Calculated properties

r2SCAN gives B2 Cs1 F8 K1 (R-3m) an electrons per atom (filled shells, Cs 5p) of 6.0, a band centre from the valence band top (filled shells, Cs 5p) of -3.31 eV, an electrons per atom (filled shells, K 3p) of 6.0, a band centre from the valence band top (filled shells, K 3p) of -8.58 eV, an electrons per atom (filled shells, B 2p) of 0.8 and a band centre from the valence band top (filled shells, B 2p) of -3.90 eV.

r2SCAN+rVV10 gives Sb2 Te1 Zn1 (R3m) an energy above hull of 89 meV/atom, a cohesive energy of 2.62 eV/atom, a density of 5.82 g/cm³ and a formation energy with spin-orbit coupling of -0.173 eV/atom.

r2SCAN predicts that BaIrF6 (R-3) has a formation energy of -2.66 eV per atom.

r2SCAN+rVV10 gives Tl2CdI2F2 (I4/mmm) a quadrupole coupling size (I) of 377 MHz, a highest NQR line (I) of 113 MHz, a field gradient Vzz (F) of 7.05 ×10²¹ V/m² and a field gradient's asymmetry (F) of 0.28.

r2SCAN shifted to the HSE06 gap gives Pr3BiO6 (R-3) a refractive index at 589 nm (across c) of 2.17 and a refractive index at 589 nm (along c) of 2.15.

r2SCAN predicts that VFeRuZn (F-43m) has a formation energy of -0.11 eV per atom.

r2SCAN predicts that Sc3HfCu2 intermetallic (P4mm) has a resistivity times mean free path along worst axis of 22.4 ×10⁻¹⁶ Ω m² and a spin polarisation of current of 9 %.

r2SCAN predicts that La3Ag4Si4 (Immm) has an interband ε2 (3 eV) of 11 and an interband ε2 (5 eV) of 8.2.

r2SCAN+rVV10 gives potassium manganese phosphide (KMnP) (P4/nmm) a quadrupole coupling size (Mn) of 22.5 MHz, a highest NQR line (Mn) of 6.74 MHz, a field gradient Vzz (P) of -0.129 ×10²¹ V/m² and a field gradient's asymmetry (P) of 0.00.

r2SCAN predicts that chromium gold antimonide (CrAu14Sb) (Amm2) has a states at Fermi level with spin-orbit coupling of 0.31 per eV per atom.

r2SCAN+rVV10 predicts that indium plutonium chloride (InPuCl4) (C2/c) has a sizes of spin moments (with spin-orbit coupling, Pu) of 4.52 μB and a net spin moment (with spin-orbit coupling) of 4.85 μB per formula unit.

r2SCAN predicts that ScHfPt (Pnma) has a volume of 20.5 Å³ per atom.

HSE06 predicts that YU2O6 (Imm2) has a sizes of the largest moments within atomic spheres (U) of 1.68 μB.

r2SCAN gives ScZrZn2Ga2 intermetallic (P-3m1) an absorption of a small sphere in water (400 to 700 nm) of 14 μm²/μm³ and an absorption of a small sphere in water (700 to 1350 nm) of 5.4 μm²/μm³.

r2SCAN predicts that copper cobalt palladium selenide (Cu2Co3PdSe8) (R3m) has a volume of 18.3 Å³ per atom.

r2SCAN shifted to the HSE06 gap + SOC predicts that bismuth zirconium niobium oxide (Bi3ZrNbO9) (P21) has an onset of direct absorption at 1 per μm of 3.94 eV, a calculated onset above band gap of 0.30 eV, an onset of direct absorption at 10 per μm of 4.41 eV, a direct absorption at 589 nm of 0.00 per μm and an efficiency of an ideal solar cell 0.5 μm thick by direct absorption of 0.1 %.